Calculated properties

- Cs2PbSnI6 in P4/m, tetragonal: PET-OMat-S (machine-learned potential) energy of formation -1.1 eV/atom
- HfNb2GeO8 in Cm, monoclinic: AM05 energy of formation -2.6 eV/atom
- SrCdAsCl in Pmm2, orthorhombic: SevenNet-l3i5+D3(BJ) (machine-learned potential) (remark: doubtful) energy of formation -1.2 eV/atom
- MnZnPI in Cm, monoclinic: PET-OMat-S (machine-learned potential) (remark: doubtful) energy of formation -0.1 eV/atom
- ordered HgS0.5Se0.5 in Amm2, orthorhombic: BLYP (remark: doubtful: it includes the strain energy of another functional's geometry) energy of formation -0.1 eV/atom
- ordered Sn0.5Si0.5O2 in P321, trigonal: revTPSS (remark: doubtful: it includes the strain energy of another functional's geometry) energy of formation -2.1 eV/atom
- CoAg in Pm-3m, cubic: PBE energy of formation 0.5 eV/atom
- Mo4S3Se3Te2 in P3m1, trigonal: r2SCAN (remark: doubtful: it includes the strain energy of another functional's geometry) energy of formation -0.7 eV/atom
- ReMoO6 in P4/nmm: revPBE (remark: doubtful: it includes the strain energy of another functional's geometry) energy of formation -1.6 eV/atom
- Ni4Pb2O9F2 in C2/m, monoclinic: PBE+U energy of formation -1.0 eV/atom
- TiSiC2 in P3m1, trigonal, P3m1 order with 12% unlike pairs: PET-OMAD-S (machine-learned potential) energy of formation -0.1 eV/atom
- 2H-SiC in P63mc: PET-OMAD-S (machine-learned potential) energy of formation -0.3 eV/atom; vs measured: SiC (phase not stated): formation enthalpy -65.3 kJ/mol (298 K)